DFT results

Q: What does HISS give for the (11-20) facet of trigonal SrCuO$_6$I in P312, No. 149 (5.1 Å film)?
A: The IP is 7.49 eV.

Q: What does r2SCAN give for Ge substituting for Ga in Ta4GaTe4Se4 in F-43m (1 in 4)?
A: The substitutional energy is 1.33 eV.

Task: estimate the BEEF-vdW result for the (100) facet of triclinic Au$_3$Ge$_2$ in P-1, No. 2 (4.9 Å film).
Answer: work function φ 5.02 eV

Task: estimate the sX-LDA result for a (001) film of RbAgS3 (about 10 Å thick (on the ordered crystal's own axes), with Te for the outermost S).
Answer: theoretical electronic band gap 1.95 eV

Task: estimate the HSEsol result for Zr3Ni8Al in Cm.
Answer: mean density of states in a window of roughly ±0.4 eV centred on E$_F$ 0.496 states/eV per atom

Task: estimate the r2SCAN result for In substituting for Zn (site 4 of 4) in Mg4Zn4S5Se3 in P3m1 (1 in 12) (remark: doubtful).
Answer: substitutional energy 1.81 eV

Task: estimate the AM05 result for substitutional lead on the barium site in orthorhombic BaUO$_4$ (barium uranate) in Pbcm, No. 57 (1 in 4) (remark: doubtful: it includes the strain energy of another functional's geometry).
Answer: substitutional energy 4.36 eV

Q: What does WC give for a (110) film of BaSrIn (about 14 Å thick, with Ca for the outermost Ba)?
A: The work function φ is 1.99 eV.

Task: estimate the PET-OMat-S (machine-learned potential) result for monoclinic Cd$_3$ZnTe$_2$Se$_2$ in C2, No. 5.
Answer: bulk elastic modulus 41 GPa

Q: What does r2SCAN give for tetragonal Y$_3$Au$_2$Ga in P4/mmm, No. 123?
A: The single-crystal elastic constant C33 is 125.3 GPa, the single-crystal elastic constant C44 is 40.25 GPa, the Hill-averaged Poisson ratio is 0.311, the longitudinal wave speed c$_L$ in a polycrystal is 3.884 km/s, the polycrystalline transverse sound velocity is 2.034 km/s and the θ$_D$ from the mean sound velocity is 238.2 K.

Task: estimate the r2SCAN result for the (110) facet of cubic NbW$_2$Mo in F-43m, No. 216 (11.2 Å film).
Answer: average nearest-neighbor distance 2.705 angstrom, slab thickness d between the centres of the outermost atoms 9.074 angstrom and closest atom–atom distance 2.650 angstrom

Q: What does PBEsol give for the (110) surface of Hf2AgCu in P4mm (7.0 Å film)?
A: The work function φ is 4.21 eV.